DFT results

## surface reaction N2H4(ads) → 2 NH2(ads) on Mo(110) with NH preadsorbed at a coverage of 7.1 nm⁻², surface cell area 1.12 nm²
harmonic transition-state theory on rev-vdW-DF2 results
remark: this method missed its lab check on clean surfaces' barriers; the layer has a lower arrangement that the search missed; the search may have missed a lower arrangement of the layer; any barrier to entering the layer is left out
log₁₀ of the reaction probability per gas-surface collision at 300 °C, without blocking by the layer: 0.0

## ZrO2:Er (Pca2₁, 6.25% cation-site substitution, 1.56% of O sites vacant for charge balance), σ = 0, single SQS configuration, Zr30Er2O63
r2SCAN+rVV10 results
remark: not checked against measurements
ε∞ (mean): 4.98

## a-SiC:H with 42 at.% H (modeled as Si40C44H60), one HF molecule, at the bottleneck of one simulation cell, in a ring of 9 Si and 9 C, centered 1.58 Å from the nearest atom of the unperturbed glass, shortest contact H–H 1.51 Å
r2SCAN+rVV10 results
remark: the glass is a bond-switching model
hop distance over the barrier: 4.4 angstrom
maximum host-atom displacement between the endpoints of the migration step: 1.7 angstrom
ΔE‡ for that one hop from the shallower to the deeper site (coarser settings): 0.76 eV
energy barrier for that single jump from its lower-energy side at coarser settings: 1.10 eV

## monoclinic ordered Sc0.125Al0.875N in Cm, monoclinic, Cl on the N site (Cl_N), ordered alloy, Wyckoff position 2a, coordinated by 4 Al at an average distance of 1.94 Å
G0W0 from r2SCAN + r2SCAN relaxation energies results
remark: not converged with the cell's size; a charge may not be stable; the host's gap may be too narrow; not checked against measurements
(1-/0) acceptor level above the valence band: 5.65 eV

## BaAu in Pnma, r2SCAN structure, axes b < c < a
r2SCAN meta-GGA results
areal ballistic conductance for transport normal to the (111) plane: 0.305 ×10¹⁵ S/m²

## germanium-doped P6₃mc ZnO with 1.39% substitution on the zinc sublattice (5.9×10²⁰ dopant atoms/cm³), neutral dopants in a periodic supercell, undoped r2SCAN lattice parameters
r2SCAN meta-GGA results
remark: not checked against measurements
Δ_SOC(EF − EC) for the undoped host with rigid bands at the same electron concentration n: 0.001 eV

## gaseous CO2, name: carbon dioxide
ωB97M-V without VV10//ωB97X-D3(BJ) results
remark: not checked against measurements
static electronic polarizability (αxx + αyy + αzz)/3: 2.55 Å3

## cubic Rh in Fm-3m, cubic, Ag_Rh at the 1/2⟨110⟩ edge dislocation, b = 1/2⟨110⟩, line direction ⟨112⟩, slip plane (111), defect spacing of 9.3 Å along the line
r2SCAN on PBEsol geometries results
remark: this method missed its lab check in other metals
binding energy to the dislocation (positive = attractive): 0.55 eV

## a free-standing (100) film of 6 cation layers cut from non-polar orthorhombic (Pbcn) HfO2, indexed on a 4.9 × 5.7 × 5.2 Å cell, in-plane lattice relaxed, with areas as cut, bare
one-shot HSE06 on r2SCAN+rVV10 orbitals and geometries results
remark: this method missed its lab check; the k-mesh can miss a band edge
ionization energy from the bulk VBM averaged over both surfaces: 9.07 eV

## a 4-layer stack of MoSe2 in AbA BcB AbA BaB stacking, sites lettered from the bottom, anions in capitals
optB86b-vdW results
remark: not checked against measurements
valence band maximum with respect to the top-surface vacuum level: -5.180 eV
conduction-band minimum (CBM) measured from the upper-surface vacuum level: -4.222 eV

## the reaction TiNBr3* → TiBr3* + N* on N/Ti-terminated TiN(100)
r2SCAN+rVV10//rev-vdW-DF2 results
remark: this method puts whole depositions too far uphill
reaction energy for separately adsorbed reactants and products: 2.64 eV

## Rh(PF3)2* + AlH3Cl* -> RhH(PF3)2* + AlH2Cl* on Al/Rh-terminated RhAl (110)
r2SCAN+rVV10//rev-vdW-DF2 results
remark: the same calculation in rev-vdW-DF2 missed its lab check; only an estimate, as no saddle converged
activation barrier from reactants adsorbed at infinite separation: 1.86 eV

## amorphous In-Ga-Zn oxide (In:Ga:Zn = 1:3:2), O atom (bonded to 2 In and 1 Ga; 3.45 Å from the defect) at an O vacancy holding two H (charge +2; as one H on metal and a hydroxyl; the missing O was bonded to 2 In, 1 Ga and 1 Zn; nearest metals Ga at 1.7 Å, In at 2.2 Å, Zn at 2.6 Å, In at 2.7 Å and Ga at 3.7 Å)
r2SCAN meta-GGA results
remark: such values missed their lab check; a learned potential made the glass
oxygen-17 quadrupolar coupling C_Q: 4.71 MHz
ηQ: 0.23

## gas-phase reaction BEtCl2 → BEtCl + Cl
a collision-limit estimate on r2SCAN-D4//PBE0-D3(BJ) results
remark: not checked against measurements
upper-bound log10 k(p→∞) at 200 °C, with k in s⁻¹: -37.4
upper-bound log10 k(p→∞) at 300 °C, with k in s⁻¹: -27.9
upper-bound log10 k(p→∞) at 400 °C, with k in s⁻¹: -21.2

## aqueous half-reaction [Cu(C2O4)2(H2O)]²⁻ + e⁻ ⇌ [Cu(C2O4)2]³⁻ + H2O, ligand, in any protonation state: oxalate
ωB97M-V/SMD//B3LYP-D4 with no outer waters and a literature proton hydration energy results
remark: this method missed its lab check; the method's mean absolute error on like measurements is 0.49 V
standard electrode potential relative to the standard hydrogen electrode (SHE): -0.43 V

## amorphous Al2O3 on cubic bixbyite In2O3(001), O atom (bonded to 4 Al at 1.78 to 2.11 Å; 5.4 Å into the amorphous Al2O3 from the interface) in a stack
PBEsol ΔSCF on HSE06 geometries results
remark: atoms' shifts narrowly missed their lab check; one small model of the interface; includes this model's interface dipole
core-level O 1s binding-energy shift (relative to the mean line inside the bixbyite In2O3): 0.92 eV
initial-state part of the O 1s shift (relative to the mean line inside the bixbyite In2O3): -0.29 eV
final-state (screening) part of the O 1s shift (relative to the mean line inside the bixbyite In2O3): 1.21 eV

## Ru in P63/mmc, free-standing 1.76 nm thick (11-20) film, 13 atomic layers
RPBE on rescaled r2SCAN geometries results
remark: not checked against measurements
excess energy with respect to bulk at 0 K: 0.305 eV atom⁻¹
excess energy normalized by the nominal surface area at 0 K: 3.12 J m-2

## free-standing (011) slab of polar orthorhombic (Pca21) ZrO2 with 8 cation layers, polar axis along c, 2 H2O adsorbed on each surface and 1 H⁺ transferred from the positive to the negative surface per 38 Å² cell
r2SCAN+rVV10 results
remark: not checked against measurements
CN_eff (cation layer 7 from the polarization's positive face): 6.7
CN_eff (cation layer 8 from the polarization's positive face): 6.2

## amorphous 10:1:1 indium-gallium-zinc oxide, O atom (bonded to 3 In and 1 Zn at 2.05 to 2.22 Å), pristine, quenched model 2
r2SCAN with semicore states results
remark: such values missed their lab check; a learned potential made the glass
oxygen-17 quadrupolar coupling C_Q: -2.35 MHz

## W–O bond cleavage in WO2(OH)-OWO2OH (a cluster model of WO3) by HF together with H3O⁺ in aqueous solution, 3 more waters included explicitly, 1 mol dm⁻³ etchant with its components already associated, metal first takes up the new ligand
ωB97M-V/SMD//B3LYP-D4 results
remark: this method missed its lab check; includes the metal's uptake of water; the metal may hold too few waters; forms with a further bridge, which can be much lower, were left out
G(product complex) − G(separated reactants) at 25 °C: -38.5 kJ mol⁻¹

## surface dissociation step CH3C(CH2)NCCHN* + * → CH3C(CH)NCCHN* + H* on Co/Si-terminated CoSi(100)
harmonic transition-state theory on RPBE//rev-vdW-DF2 results
log10 k_fwd (s⁻¹) at 200 °C: 8.4
log10 k_fwd (s⁻¹) at 300 °C: 9.4
log10 k_fwd (s⁻¹) at 400 °C: 10.1
log10 of the reverse reaction rate per site in s⁻¹ at unit coverages and 300 °C: 11.6

## the gas-phase reaction SiH(NMe2)3 + HF → SiF(NMe2)3 + H2
PBE0-D3(BJ) results
reaction enthalpy at 298 K: -143.8 kJ mol⁻¹
reaction entropy at 298 K and 1 bar: -19 J/(mol K)

## amorphous 3:1:2 indium-gallium-zinc oxide, In atom (bonded to 6 O; 3.39 Å from the defect) at an O vacancy holding two H (charge 0; as two H on metals; the missing O was bonded to 2 In and 1 Ga; nearest metals Ga at 1.8 Å, In at 2.1 Å, In at 2.4 Å, Ga at 3.4 Å and Zn at 3.5 Å)
HSE06 on r2SCAN geometries results
remark: such values missed their lab check, which had only other elements; a learned potential made the glass
QCC C_Q for In-115: 284 MHz

## cubic Sc2O3 in Ia-3, cubic, B on the Sc site (B_Sc), Wyckoff 24d, CN = 6 (O), d_avg = 2.12 Å
r2SCAN with HSE06 band edges results
remark: the host's gap may be too narrow; the carriers probably lie mostly on the host's atoms
(2-/0) transition level above the valence band: 4.99 eV
(2-/0) transition level below the conduction band: 0.70 eV